According to r2SCAN+rVV10 with HSE06 band edges, a phosphorus vacancy (V_P) in ordered InAs0.25P0.75 (Amm2, #38) (site 4d at 0 0.25 0.62) (remark: further charges may be stable) has a zero-phonon line (ZPL) for hole capture at q = -1 of 0.69 eV, a relaxation energy for hole capture in charge state -1 of 0.22 eV, a mean phonon energy E_ph for capture of a hole by the -1 charge state of 14 meV, a HR factor S, lower limit (h⁺ capture, charge state -1) of 15.9, a classical activation energy for non-radiative capture of a hole by the defect with charge -1 of 0.26 eV and an emission peak energy for radiative hole capture in charge state -1 of 0.47 eV.
At the r2SCAN with HSE06 band edges level, Mg on Tm's site in Tm2Ti2O7 (Fd-3m) (in the growth that favours it most) shows a charge-state +2 formation energy (E_F at the VB maximum) of 0.88 eV and a charge-state -1 formation energy (E_F at the VB maximum) of 2.54 eV.
According to r2SCAN with HSE06 band edges, a germanium antisite on the antimony site (Ge_Sb) in AgGeO5Sb (C2/c, #15) (in the growth that favours it most) (remark: further charges may be stable) has a charge-state 0 formation energy (E_F at the VB maximum) of 1.40 eV and a charge-state -1 formation energy (E_F at the VB maximum) of 2.60 eV.
At the DFT-r2SCAN level, a (001) slab of Co3Ga2Ge2 (Immm, #71) (terminated by a half layer of Co, with Ga beneath) shows a γ_surf of 1.71 J/m².
At the r2SCAN with HSE06 band edges level, cobalt substituting for scandium (Co_Sc) in C3Sc4 (I-43d, #220) (in the growth that favours it most) (remark: further charges may be stable) shows a charge-state +1 formation energy (E_F at the VB maximum) of 2.34 eV, a charge-state 0 formation energy (E_F at the VB maximum) of 2.19 eV, a charge-state -1 formation energy (E_F at the VB maximum) of 2.28 eV and a charge-state -2 formation energy (E_F at the VB maximum) of 2.64 eV.
According to r2SCAN+rVV10, the (001) surface of Na(H3PO4)(HSO4) (P21) (ending in H over O, O and P, from the bulk band edges) has an E_vac − E_VBM of 7.36 eV.
At the r2SCAN with HSE06 band edges level, iron substituting for hafnium (Fe_Hf) in hafnium oxysulfide (P2_13, #198) shows a (0/-) charge transition level above the VBM of 0.55 eV, a (0/-) charge transition level below the CBM of 3.46 eV, a (-/2-) charge transition level above the VBM of 2.42 eV, a (-/2-) charge transition level below the CBM of 1.60 eV, a (2-/3-) charge transition level above the VBM of 3.94 eV and a (2-/3-) charge transition level below the CBM of 0.07 eV.
According to r2SCAN with HSE06 band edges, promethium substituting for hafnium (Pm_Hf) in β-hafnium molybdate has a non-4f unpaired-electron count for net charge +1 of 0.00, a non-4f unpaired-electron count for net charge 0 of 1 and a non-4f unpaired-electron count for net charge -1 of 0.00.
According to DFT-r2SCAN, a (001) slab of zirconium germanate (I4_1/a, #88) (terminated by 2 O, with ZrGe beneath, from the bulk band edges) has an EA of 3.36 eV.
At the r2SCAN+rVV10 with HSE06 band edges level, a selenium vacancy (V_Se) in CsSe3Sn (P-1, #2) (site 2i at 0.19 0.62 0.61, in the growth that favours it most) (remark: further charges may be stable; From another starting structure this defect rearranged the whole cell, so a lower form exists, its energies are upper limits, and its levels may be wrong) shows a formation energy with the Fermi level at midgap of 0.85 eV.
At the r2SCAN with HSE06 band edges level, Nb on W's site in ZnWO4 (P2/c) (remark: further charges may be stable) shows a (0/-) charge transition level above the VBM of 0.86 eV and a (0/-) charge transition level below the CBM of 3.53 eV.
According to r2SCAN+rVV10, the (010) surface of K2PdAs2 (Cmcm) (ending in K over 2 As, from the bulk band edges) has an EA of 1.11 eV.